Simulation summary

Calculations on the band of the bend of OH bonded to Si (mixed with the Si-O stretch of OH bonded to Si; motion of the slab's own bonds; one mode per cell) at the reacting site before the step O-H* + BCl3 → O-BCl2* + HCl on α-cristobalite SiO2(101) with 4.9 single silanols per nm² (1.6 nm² cell) with rev-vdW-DF2 (remark: such values missed their lab check in r2SCAN+rVV10) yield a vibrational frequency in the harmonic approximation of 976 cm⁻¹.